First-principles data

crystal	space group	case	method	remark	result
zinc-blende SiGe	F-43m	B on Ge's site next to a vacancy of Si, an ordered alloy, net spin 0 μB at charge +1 and 1 μB at charge 0	HISS	-	mass-weighted displacement ΔQ between the charge states (+1/0) 3.96 amu^½ Å; largest displacement of an atom between the charge states (+1/0) 0.28 Å
α-quartz silicon(IV) oxide	-	phosphorus replacing oxygen, total magnetic moment 0 μB for q = +3 and 1 μB for q = +2	DD-r²SCAN	it has rearranged away from the named sites; one charge is never the lowest (negative U); an unsure charge correction	mass-weighted displacement ΔQ between the charge states (+3/+2) 7.03 amu^½ Å; largest displacement of an atom between the charge states (+3/+2) 0.89 Å
monoclinic HfO2	P21/c	F on O's site, on the O site with 3 Hf neighbours at a mean 2.08 Å, net spin 0 μB at charge +1 and 1 μB at charge 0	HISS	-	mass-weighted displacement ΔQ between the charge states (+1/0) 2.44 amu^½ Å; largest displacement of an atom between the charge states (+1/0) 0.20 Å
wurtzite GaN	P63mc	Sb on Ga's site, net spin 0 μB at charge +2 and 1 μB at charge +1	r²SCAN	-	mass-weighted displacement ΔQ between the charge states (+2/+1) 1.11 amu^½ Å; largest displacement of an atom between the charge states (+2/+1) 0.14 Å
H_i in the interfacial region of SiO$_{2}$ on Si(110)	-	depth 3.4 Å in Si (interface 2), bonded to 2 Si in charge state +1 and to 1 Si in charge state -1	HSE	one site in one model; its depth differs with its charge; this method missed its lab check; includes rebonding	mass-weighted displacement ΔQ between the charge states (+1/-1) 6.0 amu^½ Å
cubic yttrium sesquioxide	-	oxygen vacancy defect, total magnetic moment 0 μB for q = +2 and 1 μB for q = +1	HSE	-	mass-weighted displacement ΔQ between the charge states (+2/+1) 2.56 amu^½ Å; largest displacement of an atom between the charge states (+2/+1) 0.14 Å
diamond cubic Si	Fd-3m	interstitial As, net spin 0 μB at charge +3 and 1 μB at charge +2	HISS	the same atoms are lower as another defect; it has rearranged away from the named sites; one charge is never the lowest (negative U)	mass-weighted displacement ΔQ between the charge states (+3/+2) 6.64 amu^½ Å; largest displacement of an atom between the charge states (+3/+2) 0.79 Å
4H-carborundum	-	interstitial silicon, total magnetic moment 1 μB for q = +3 and 0 μB for q = +2	DD-r²SCAN	one charge is never the lowest (negative U)	mass-weighted displacement ΔQ between the charge states (+3/+2) 0.70 amu^½ Å; largest displacement of an atom between the charge states (+3/+2) 0.06 Å
monoclinic zirconium(IV) oxide	-	silicon replacing zirconium, M$_{tot}$ = 0 μ_B at q = 0, M$_{tot}$ = 1 μ_B at q = -1, metastable state at q = -1	HISS	-	mass-weighted displacement ΔQ between the charge states (0/-1) 1.92 amu^½ Å; largest displacement of an atom between the charge states (0/-1) 0.23 Å
β-trisilicon tetranitride	-	antimony replacing nitrogen, 3-fold Si-coordinated N site, mean distance 1.74 Å, total magnetic moment 1 μB for q = +3 and 0 μB for q = +2, metastable configuration for q = +2	HISS	it has rearranged away from the named sites	mass-weighted displacement ΔQ between the charge states (+3/+2) 2.01 amu^½ Å; largest displacement of an atom between the charge states (+3/+2) 0.15 Å
O vacancy near the interface of a Hf$_{0.5}$Zr$_{0.5}$O$_{2}$ and SiO$_{2}$ bilayer on Si(001), Hf$_{0.5}$Zr$_{0.5}$O$_{2}$ outermost	-	2.8 Å into the amorphous Hf0.5Zr0.5O2 from interface 3, the second interface of SiO2 with Hf0.5Zr0.5O2, at a site bonded to 1 Hf + 3 Zr	HSE	one site in one model; the defect moves or rebonds away from this site; a lower structure may be missing; this method missed its lab check; includes rebonding	mass-weighted displacement ΔQ between the charge states (+2/0) 14.5 amu^½ Å
β-gallium sesquioxide	-	tellurium replacing oxygen, O site with 3 Ga ligands, mean bond length 1.91 Å, net spin moment 1 μB when the charge is +1 and 0 μB when it is 0	HSE	one charge is never the lowest (negative U)	mass-weighted displacement ΔQ between the charge states (+1/0) 3.81 amu^½ Å; largest displacement of an atom between the charge states (+1/0) 0.27 Å
indium gallium zinc oxide (InGaZnO$_{4}$)	P2/m	phosphorus replacing oxygen, cation-ordered structure, O site coordinated by 3 In + 1 Zn (mean distance 2.12 Å), total magnetic moment 1 μB for q = +4 and 0 μB for q = +3	DD-r²SCAN	it has rearranged away from the named sites; one charge is never the lowest (negative U); an unsure charge correction	mass-weighted displacement ΔQ between the charge states (+4/+3) 7.70 amu^½ Å; largest displacement of an atom between the charge states (+4/+3) 0.87 Å
alpha-aluminum(III) oxide	-	aluminum vacancy defect, total magnetic moment 3 μB for q = +2 and 2 μB for q = +1	r²SCAN	the same atoms are lower as another defect; the spin is unsure	mass-weighted displacement ΔQ between the charge states (+2/+1) 1.30 amu^½ Å; largest displacement of an atom between the charge states (+2/+1) 0.10 Å
vacant O site near the boundary between non-crystalline SiO$_{2}$ and non-crystalline InGaZnO$_{4}$	-	2.2 Å from interface 2 in a-InGaZnO$_{4}$, coordinated by 1 Ga and 2 Zn	HSE	one site in one model; one charge is only metastable; the glass itself may hold the carrier; the defect moves or rebonds away from this site; not converged with the cell's size; an unsure charge correction; a lower structure may be missing; this method missed its lab check; includes rebonding	mass-weighted displacement ΔQ between the charge states (+2/0) 34.0 amu^½ Å
V_N near the Si$_{3}$N$_{4}$/Al$_{0.25}$Ga$_{0.75}$N interface on the polar faces of Al$_{0.25}$Ga$_{0.75}$N	-	4.0 Å into amorphous Si$_{3}$N$_{4}$ from interface 2 (N face, (000-1), of Al$_{0.25}$Ga$_{0.75}$N), site bonded to 3 Si	HSE	one site in one model; the defect moves or rebonds away from this site; this method missed its lab check; includes rebonding	mass-weighted displacement ΔQ between the charge states (+1/-1) 5.8 amu^½ Å
alpha-germanium	-	substitutional copper impurity, total magnetic moment 1 μB for q = -2 and 0 μB for q = -3	DD-r²SCAN	-	mass-weighted displacement ΔQ between the charge states (-2/-3) 1.96 amu^½ Å; largest displacement of an atom between the charge states (-2/-3) 0.07 Å
zinc-blende gallium monoarsenide	F-43m	gallium vacancy defect, total magnetic moment 2 μB for q = -1 and 1 μB for q = -2	r²SCAN	-	mass-weighted displacement ΔQ between the charge states (-1/-2) 2.23 amu^½ Å; largest displacement of an atom between the charge states (-1/-2) 0.09 Å
CuAu-I ordered InGaAs$_{2}$	P-4m2	indium vacancy defect, total magnetic moment 1 μB for q = 0 and 2 μB for q = -1	DD-r²SCAN	-	mass-weighted displacement ΔQ between the charge states (0/-1) 4.88 amu^½ Å; largest displacement of an atom between the charge states (0/-1) 0.41 Å
cubic diamond (carbon)	-	germanium-vacancy complex, total magnetic moment 1 μB for q = -1 and 0 μB for q = -2	r²SCAN	-	mass-weighted displacement ΔQ between the charge states (-1/-2) 0.16 amu^½ Å; largest displacement of an atom between the charge states (-1/-2) 0.01 Å
H_i near the a-HfO$_{2}$/a-InGaZn$_{4}$O$_{7}$ interface	-	3.9 Å from interface 2 in a-InGaZn$_{4}$O$_{7}$, bonded to 1 O for q = +1 and to 2 Zn for q = -1	HSE	one site in one model; one charge is only metastable; this method missed its lab check; includes rebonding	mass-weighted displacement ΔQ between the charge states (+1/-1) 13.9 amu^½ Å
O vacancy close to the GaN(0001)/Al$_{2}$O$_{3}$ interface	-	2.7 Å into amorphous Al$_{2}$O$_{3}$ from interface 1 (Ga face, (0001), of GaN), site bonded to 3 Al	HSE	one site in one model; one charge is only metastable; includes a wider rearrangement of the stack; a nearby site is lower; a lower state of another sort isn't counted; not converged with the cell's size; a lower structure may be missing; this method missed its lab check; includes rebonding	mass-weighted displacement ΔQ between the charge states (+2/0) 13.2 amu^½ Å
an O vacancy near the interface of GeO2 on Ge(001)	-	0.1 Å into the amorphous GeO2 from interface 2, at a site bonded to 2 Ge	HSE	one site in one model; one charge is only metastable; this method missed its lab check; includes rebonding	mass-weighted displacement ΔQ between the charge states (0/-1) 14.9 amu^½ Å
O_i near the a-HfO$_{2}$/a-InGaZnO$_{4}$ interface	-	0.5 Å into the amorphous HfO2 from interface 1, bonded to 1 O + 1 Zn at charge +2, bonded to 1 Hf + 1 In + 1 Zn at charge -2	HSE	one site in one model; one charge is only metastable; the glass itself may hold the carrier; its depth differs with its charge; this method missed its lab check; includes rebonding	mass-weighted displacement ΔQ between the charge states (0/-1) 14.9 amu^½ Å
H_i in the interfacial region of Si$_{4}$O$_{5}$N$_{2}$ on Si(001)	-	4.3 Å from interface 1 in a-Si$_{4}$O$_{5}$N$_{2}$, bonded to 1 N for q = +1 and to 1 Si for q = -1	HSE	one site in one model; one charge is only metastable; this method missed its lab check; includes rebonding	mass-weighted displacement ΔQ between the charge states (+1/0) 3.8 amu^½ Å
wurtzite aluminium nitride	P6$_{3}$mc	yttrium replacing aluminum paired with an aluminum vacancy defect, M$_{tot}$ = 2 μ_B at q = +1, M$_{tot}$ = 3 μ_B at q = 0, metastable state at q = 0	DD-r²SCAN	the same atoms are lower as another defect	mass-weighted displacement ΔQ between the charge states (+1/0) 2.16 amu^½ Å; largest displacement of an atom between the charge states (+1/0) 0.22 Å
O dangling bond backed by a single Al near the interface of amorphous Al$_{2}$O$_{3}$ deposited on monolayer WSe$_{2}$	-	depth in a-Al$_{2}$O$_{3}$ = 1.2 Å, relative to interface 2	HSE06+D3(BJ)	one site in one model; one charge is only metastable; the glass itself may hold the carrier; not converged with the cell's size; this method missed its lab check; includes rebonding	mass-weighted displacement ΔQ between the charge states (+1/0) 11.9 amu^½ Å
O_i near the a-HfO$_{2}$/a-In$_{3}$GaZn$_{2}$O$_{8}$ interface	-	1.0 Å into the amorphous HfO2 from interface 1, bonded to 1 In + 2 O at charge +2, bonded to 1 Hf + 1 In + 1 Zn at charge -2	HSE	one site in one model; one charge is only metastable; the glass itself may hold the carrier; this method missed its lab check; includes rebonding	mass-weighted displacement ΔQ between the charge states (+2/+1) 14.7 amu^½ Å
bixbyite In2O3	Ia-3	Cu on In's site, on the In site with 6 O neighbours at a mean 2.19 Å, net spin 2 μB at charge 0 and 1 μB at charge -1, in a metastable form at charge 0	HSE	-	mass-weighted displacement ΔQ between the charge states (0/-1) 2.37 amu^½ Å; largest displacement of an atom between the charge states (0/-1) 0.26 Å